| Crystal | Functional | Remark | ΔHr(T = 298 K) [kJ mol⁻¹] |
|---|---|---|---|
| gas-phase reaction WOCl → WO + Cl | ωB97M-V//PBE0-D3(BJ) | spin-orbit coupling is treated only roughly; a ground state's spin is unsure | 435.1 |